KY2CuS4 (100) surface (Cmcm, No. 63), outermost layer KY2CuS4, subsurface KY2CuS4, from the bulk band edges / HSE / IP: 5.0 eV
Rb2PtAs2 (110) surface (Cmcm, No. 63), outermost layer Rb, subsurface As and Rb, from the bulk band edges / HSE (remark: The ionisation energy lies outside the usual range, so it may be wrong) / IP: 2.0 eV
BaVS3 (Cc), (010) surface, ending in S over Ba, from the bulk band edges / r²SCAN / IP: 4.0 eV
SrSnSi3O9 (0001) surface (P-6c2, No. 188), outermost layer a half layer of SrSn, subsurface 3 O, from the bulk band edges / r²SCAN / IP: 6.7 eV